According to r²SCAN+SOC, As_Si in Pt5PbSi in P4/mmm (1 in 4) has a substitutional energy of 1.78 eV.
According to PET-OMAD-S (machine-learned potential), Re_Pd in 1T-PdTe2 (1 in 9) has a substitutional energy of 2.23 eV.
According to rVV10, Pt_Si in InSiTe3 in P-31m (1 in 6) (remark: doubtful) has a substitutional energy of 0.43 eV.
According to PET-OMat-S (machine-learned potential), Pb_Sb (4-fold site) in LaCu2Sb2 in Cmme (1 in 12) has a substitutional energy of 0.30 eV.
According to PET-OMat-S (machine-learned potential), Ga_Zn in MgHg2ZnS4 in R3m (1 in 4) has a substitutional energy of 0.46 eV.
According to r²SCAN+rVV10, Zn_Al (site 2 of 2) in Ga3Al2P2As3 in Cm (1 in 6) has a substitutional energy of 1.35 eV.
At the PBEsol level, Zn substituting for Cd in Cu2CdSiS2Se2 in C2 (1 in 4) shows a substitutional energy of -0.12 eV.
According to HSE06, Si_In in Ba3In2P4 in C2/c (1 in 8) has a substitutional energy of 1.27 eV.
At the PBEsol level, N_O (6-fold site) in La2CuO4 in Cmce (1 in 16) shows a substitutional energy of 3.89 eV.
According to r²SCAN, Sn substituting for Al (site 1 of 5) in In2Al5As6Sb in Cm (1 in 10) has a substitutional energy of 1.79 eV.
According to r²SCAN+rVV10, Ir_Hf (10-fold site) in Hf3Te2 in I4/mmm (1 in 15) (remark: doubtful) has a substitutional energy of 0.37 eV.
At the HSE06 level, Ag_Ni in Heusler MgNi2Sb (1 in 16) shows a substitutional energy of 1.11 eV.
At the WC level, As substituting for Si in Ca2Pt6Si3 in P31m (1 in 9) (remark: doubtful: it includes the strain energy of another functional's geometry) shows a substitutional energy of 0.88 eV.
According to PET-OMAD-S (machine-learned potential), Ti_Sc (11-fold site) in Sc4Pt2Zn in R-3m (1 in 16) has a substitutional energy of 0.92 eV.
According to HSE06, Nb substituting for Sb in Sb2Se2Te in R-3m (1 in 14) (remark: doubtful: it includes the strain energy of another functional's geometry) has a substitutional energy of -0.91 eV.
According to HSE06, Br_Te in PtSeTe in C2/m (1 in 12) (remark: doubtful: it includes the strain energy of another functional's geometry) has a substitutional energy of 0.46 eV.